r²SCAN gives ScPt2Si in Cmcm a net magnetization of 0.00 μB per atom. r²SCAN predicts that ScKO<sub>2</sub> in R-3m has a net magnetization of 0.00 μB per atom.